Calculated properties

PBEsol gives Te(Se)^{0} in a sheet of ZrSeTe (48-atom supercell) a vacuum work function of 4.96 eV. PET-MAD-S 1.6 (machine-learned potential) gives Nb4Ru8Li3In in Pm-3m a heat of formation of -0.25 eV/atom. r²SCAN gives Ca2Br3Cl in Pm a calculated widest band gap in the vicinity of the Fermi level of 5.136 eV and a calculated occupied-unoccupied gap of 5.136 eV. GW (G0W0 from HSE06) predicts that Sb substituting for Nb in ilmenite-type LiNbO3 in R-3 (1 in 8) has a calculated widest band gap in the vicinity of the Fermi level of 6.043 eV and a calculated occupied-unoccupied gap of 6.043 eV. Experimentally, undoped LiNbO3 (R3c) has a band gap of 4.0 eV (approximate value). LDA gives D03 Fe3Co in Fm-3m, No. 225 a net magnetization of 2.17 μ_B/atom. When Fe3Co (phase not stated) is measured, the saturation moment per atom is 2.5 μB (approximate peak value of Fe-Co alloys near this composition). PET-MAD-S 1.6+D3(BJ) (machine-learned potential) gives Mg2SbAs3 in Cmc21 a heat of formation of -0.32 eV/atom. HSE06 gives a neutral Ru-on-In antisite in Nb2Ru3In in P4/mmm (24-atom cell, from the pure elements) (remark: doubtful: it includes the strain energy of another functional's geometry) a formation energy of 1.90 eV. v2-sregTM predicts that Bi(Si) in ZnSiO3 in Ibam, No. 72 (1 of 8 replaced) has a net spin magnetic moment per cell of 1.003 μB and a largest on-site spin moment of 0.197 μB. r²SCAN gives Cd(Ir) in pyrite-type IrO2 (25% Cd-doped) an electronic density of states near the Fermi level (within about 0.4 eV) of 0.532 states/eV per atom. rev-vdW-DF2 gives a (0001)-oriented surface of BaPb3 intermetallic in R-3m, No. 166 (22.9 Å thin film) (remark: doubtful: it includes the strain energy of another functional's geometry) a γ_surf of 0.51 J m-2. HSE06 gives a (101)-oriented surface of alpha-ThCl4 (11.5 Å thin film) a γ_surf of 0.08 J m-2. PBEsol predicts that Co(Ni) (site 2 of 3) in PdNi6 intermetallic in R-3m, No. 166 (16.7% Co-doped) has an a-axis lattice constant of 2.518 Å, a c-axis lattice parameter of 42.57 Å, an avg. dopant–NN distance (12 neighbors) of 2.476 Å and an atomic volume change ΔΩ/Ω_0 of 0.030 %. PBEsol gives Bi4SO3Te2 in C222, No. 21 a calculated bandgap energy of 0.00 eV. SOGGA11 predicts that Fe substituting for Zn (site 2 of 2) in MgCd2Zn2O5 in Cm (1 in 6) (remark: doubtful: the moment doesn't fit the electron count, so bands are partly filled on this k-mesh) has a net spin magnetic moment per cell of 4.816 μB and a largest on-site spin moment of 3.830 μB. PET-MAD-S 1.6 (machine-learned potential) predicts that NaBaAgSnSe4 in I-4, No. 82 has a heat of formation of -1.11 eV/atom. PBEsol gives Mg(In) (2-fold site) in In2SnBi2 intermetallic in C2/m, No. 12 (1 of 12 replaced) an a-axis lattice constant of 9.461 Å, a lattice parameter b of 5.602 Å, a c-axis lattice parameter of 11.42 Å, an avg. dopant–NN distance (2 neighbors) of 3.047 Å and an atomic volume change ΔΩ/Ω_0 of -0.413 %. MACE-MPA-0 (machine-learned potential) predicts that BaSn2O3 in C2/c has a mean atomic volume of 22.1 Å3/atom. r²SCAN predicts that a (001)-oriented surface of sodium lithium iridium oxide (Na2Li2IrO4) in C2/m, No. 12 (6.0 Å thin film) has a net magnetization of 0.11 μ_B/atom. SevenNet-l3i5 (machine-learned potential) gives a (001)-oriented surface of LaIrIn2 intermetallic in Cmcm, No. 63 (16.3 Å thin film) a γ_surf of 0.72 J m-2. r2SCAN+rVV10 predicts that Pb(Al) in silver aluminum oxide (AgAlO2) in Pna2_1, No. 33 (1 of 8 replaced) has a ΔE_sub of 7.02 eV. GAM predicts that O(i)^{0} in lanthanum platinum selenide (La6PtSe5) in C2/m, No. 12 (36-atom supercell) has an electronic density of states near the Fermi level (within about 0.4 eV) of 1.149 states/eV per atom. r²SCAN gives a (100)-oriented surface of Ti3Zr2C2N3 in C2/m, No. 12 (17.9 Å thin film) a γ_surf of 3.70 J m-2. LDA predicts that the (100) surface of V5Al in Cmmm (8.6 Å film) has a vacuum work function of 5.22 eV. HSEsol predicts that a (001)-oriented surface of Hf3Nb2C3N2 in I4/mmm, No. 139 (11.3 Å thin film) (remark: doubtful: it includes the strain energy of another functional's geometry) has a γ_surf of 2.44 J m-2.